{"compound": "reaction of MoO2Br2 gas with 3 CH3CH(CH3)OH gas to form solid molybdenum, 3 CH3C(CH3)O(g), 2 HBr(g) and 2 H2O(g)", "method": "optB88-vdW//rev-vdW-DF2", "remark": "this method missed its lab check, putting depositions too far uphill", "electronic reaction energy [eV]": 3.05, "reaction free energy with each gas at 1 bar (200 °C) [eV]": 0.41, "reaction free energy with each gas at 1 bar (300 °C) [eV]": -0.06, "reaction free energy with each gas at 1 bar (400 °C) [eV]": -0.53}
{"compound": "reaction 1/2 [RuCl2(CO)3]2(g) + HCOOH(g) → Ru(s) + CO2(g) + 3 CO(g) + 2 HCl(g)", "method": "rev-vdW-DF2", "remark": "this method missed its lab check, putting depositions too far uphill", "electronic reaction energy [eV]": 3.18, "reaction free energy with each gas at 1 bar (200 °C) [eV]": -0.22, "reaction free energy with each gas at 1 bar (300 °C) [eV]": -0.84, "reaction free energy with each gas at 1 bar (400 °C) [eV]": -1.46}